## tetragonal Ca2La2Ir (P4/mmm)
mBEEF results
formation enthalpy: -0.4 eV atom⁻¹

## monoclinic ordered Hf0.5Zr0.5S2 (C2/m), -4.5% [010] uniaxial strain
HSE12s results
calculated electronic band gap: 1.2 eV

## hexagonal ordered WSe1.5Te0.5 (P-6m2)
HSE06+D3(BJ) results
cell volume per atom: 20 Å^3/atom

## tetragonal SrRu2P2 (I4/mmm)
DFT-HSE06 results
remark: doubtful: it includes the strain energy of another functional's geometry
formation enthalpy: -1.1 eV atom⁻¹

## orthorhombic Sb2O5 (Fdd2), (001) plane strained biaxially by -1%
DFT-r2SCAN results
a: 8.935 Å
lattice constant b: 18.07 Å
length of lattice vector c: 4.981 Å
density ρ: 5.343 g/cm^3
average nearest-neighbor distance ⟨d_NN⟩: 1.912 Å
minimum first-shell distance around Sb: 1.903 Å
experiment: unstrained Sb2O5 (C2/c): density = 6.7 g/cm³

## tetragonal CuIn3P2Se2 (P-4m2)
DFT-HSE06 results
calculated lowest direct band-gap energy E_dir: 0.868 eV
harmonic average of the effective mass of holes over crystal directions: 0.266 mₑ

## RbBa2TaO5 (Immm), +1.6% biaxial strain in the (010) plane, other dimensions held
DFT (LDA) results
calculated lowest direct band-gap energy E_dir: 3.066 eV

## tetragonal MgLaPtGe2 (I-4m2)
DFT-r2SCAN results
formation enthalpy: -0.9 eV atom⁻¹

## TaNb2AlB8 (P6/mmm)
DFT-PBEsol results
cell volume per atom: 9 Å^3/atom

## tetragonal ordered AlP0.8As0.2 (I-4), at 0.5 GPa
GFN1-xTB (tight binding) results
cell volume per atom: 21 Å^3/atom

## hexagonal Ca4N2ClI (P-6m2), -2% [11-20] uniaxial strain
DFT-HSE06 results
calculated electronic band gap: 3.3 eV

## orthorhombic TbGeBi (Cmcm)
HSEsol results
net spin moment: 2.0 μ_B/atom

## cubic TaRuAs (F-43m)
DSH results
calculated lowest direct band-gap energy E_dir: 1.645 eV

## TaWV2P4 (Fmm2)
PET-OMat-S (machine-learned potential) results
cell volume per atom: 14 Å^3/atom

## trigonal Pb4Cd2Se5Te (P-3m1)
HSE12 results
calculated electronic band gap: 1.0 eV

## rhombohedral Sn6CSi3 (R3m)
DFT-r2SCAN results
remark: doubtful: this method may have relaxed the cell to another structure than the given one
density of electronic states g(E) within roughly 0.2 eV on either side of the Fermi level: 0.243 states/eV per atom
single-crystal elastic constant C11: 73.27 GPa
single-crystal elastic constant C33: 32.22 GPa
single-crystal elastic constant C44: -8.87 GPa

## tetragonal Y2S (P4/nmm), cell parameters taken from Sc2S
SG4 results
calculated electronic band gap: 0.0 eV

## monoclinic Sb3GaSe2S2Te2 (Cm)
M05-2X results
calculated lowest direct band-gap energy E_dir: 3.072 eV

## orthorhombic Al3BP3Sb (Pmm2)
PET-OMat-S (machine-learned potential) results
remark: without LO-TO splitting
highest phonon wavenumber at q = 0 (without LO–TO splitting): 597 cm^-1

## In5AlN3P3 (P3m1), +1.8% shear strain between [0001] and [1-100]
DFT-HSE06 results
calculated electronic band gap: 0.0 eV

## LiK2BiBr6 (R-3), on the lattice of LiK2BiCl6
DFT-PBEsol results
lowest zone-center optical phonon frequency (negative if imaginary): 11.65 cm^-1

## Li2ZnBrCl3 (Cm)
DFT-r2SCAN results
Br–neighbour distance averaged over the 3 closest atoms: 2.490 Å
Cl–neighbour distance averaged over the 3 closest atoms: 2.344 Å

## rhombohedral ordered Mg0.5Cd0.5O (R3m), at 4 GPa
DFT-PBEsol results
remark: without LO-TO splitting
highest phonon wavenumber at q = 0 (without LO–TO splitting): 588 cm^-1

## Cd3Hg3Se5Te (P3m1)
SG4 results
lowest zone-center optical phonon frequency (negative if imaginary): 15.77 cm^-1